First-principles data

* Ca4N2BrI (space group No. 166): r2SCAN+rVV10+SOC directional harmonic mean hole mass ⟨1/m_h*⟩⁻¹ 0.540 mₑ
* Cs2AgAuBr2Cl4 (space group Fmmm): DFT-r2SCAN directional harmonic mean hole mass ⟨1/m_h*⟩⁻¹ 0.317 mₑ, formation energy referenced to the I4/mmm phases of Cs2AgAuCl6 and Cs2AgAuBr6 1.143 meV per atom
* LiBaInCl6 (space group No. 149): HISS (remark: doubtful) directional harmonic mean hole mass ⟨1/m_h*⟩⁻¹ 2.908 mₑ
* KNaTl2Cl8 (space group No. 82): DFT-r2SCAN (remark: doubtful) directional harmonic mean hole mass ⟨1/m_h*⟩⁻¹ 2.816 mₑ
* K2MgZrSe4 (space group No. 10): DFT-r2SCAN directional harmonic mean hole mass ⟨1/m_h*⟩⁻¹ 0.507 mₑ, isotropic shear modulus μ (Hill approximation) 25.61 GPa, polycrystalline Young's modulus (Hill) 64.01 GPa, Hill-averaged Poisson ratio 0.250, isotropic aggregate V_P 4.366 km/s, polycrystalline transverse sound velocity 2.522 km/s
* Ag2CdSiTe4 (space group No. 121): DFT-PBEsol (remark: doubtful: the gap is so narrow that the bands may be inverted) directional harmonic mean hole mass ⟨1/m_h*⟩⁻¹ 0.090 mₑ
* SnTeS4 (space group Pmn21): DFT (LDA) directional harmonic mean hole mass ⟨1/m_h*⟩⁻¹ 0.689 mₑ
* MgS2C2O6F6 (space group No. 148), 2D sheet, 1-layer: HSE06+D3 (remark: doubtful) directional harmonic mean hole mass ⟨1/m_h*⟩⁻¹ 6.415 mₑ